Calculated properties

tetragonal C1 Si1 (I4̄m2), Ga_Si, doped at 1 in 16, biaxially strained by -1.2% in the (001) plane; DFT-LDA (remark: doubtful: it includes the strain energy of another functional's geometry); ΔE_sub: 2.75 eV
hexagonal Co1 Cu1 (P6̄m2), (112̄0) slab, film thickness 3.7 Å; GGA-PBEsol; average nearest-neighbour interatomic distance: 2.314 angstrom; slab thickness d between the centres of the outermost atoms: 2.437 angstrom; shortest interatomic distance d_min: 2.129 angstrom
Al1 N1, (101̄0) slab, film thickness 10.8 Å; HSE; computed minimum direct band gap: 3.948 eV; vs measured: bulk Al1 N1 (2H, P63mc): band gap = 6.2 eV (300 K)
monoclinic Cd1 Hg3 Te6 Zn2 (Cm), (010) slab, film thickness 13.4 Å; HSE; electron affinity χ: 3.98 eV
tetragonal Ca2 Hf1 O6 Sn1 (P4mm); GGA-PBEsol; electron band mass: 0.42 m_0
CuH (P63mc); GGA-PBEsol; ΔEf: 0.08 eV atom⁻¹; vs measured: formation enthalpy = 5.1 kcal/mol (298 K)
orthorhombic Si2 V1 Y1 (Pmc2₁), (010) slab, film thickness 10.7 Å; DFT-LDA; computed band gap: 0.00 eV
LiCrO2 (C2/m), neutral Cr-on-Li antisite, 32-atom cell; GGA-PBE (remark: doubtful: the moment doesn't fit the electron count, so bands are partly filled on this k-mesh); total spin moment per cell: 3.921 μB; largest on-site spin moment: 3.465 μB
β-Si₃N₄, V_N[0] (site 1 of 2), nitrogen-rich, 28 atoms/cell; PBE+D3(BJ) (remark: doubtful: it includes the strain energy of another functional's geometry); E_f: 5.87 eV
cotunnite-type CaH₂ (Pnma); RPBE (remark: doubtful: it includes the strain energy of another functional's geometry); ΔEf: -0.47 eV atom⁻¹; vs measured: formation enthalpy = -181.5 kJ/mol (single crystal, 298 K)
Bi2S3, P substituting for S (3-fold site) in a sheet, 8.33% P; DFT-LDA (remark: doubtful); work function Φ: 6.44 eV
orthorhombic Cd1 Cs1 Te3 Y1 (Cmcm); RPBE (remark: doubtful: it includes the strain energy of another functional's geometry); ΔEf: -1.12 eV atom⁻¹
scheelite LaNbO₄, Nbᵢ[0], 24-atom supercell; GGA-PBEsol; total spin moment per cell: 1 μB; largest on-site spin moment: 0.358 μB
TiP (Fm-3m); GGA-PBEsol; a: 4.931 angstrom
In1 N3 Sc1 Y1, (010) film, ca. 7 Å thick, in the ordered crystal's own setting, outermost Y sites occupied by La; SCAN; electron affinity χ: 1.89 eV
monoclinic Hf3 S1 Se5 (Cm); rev-vdW-DF2; mh* (harmonic average over directions): 0.319 m_0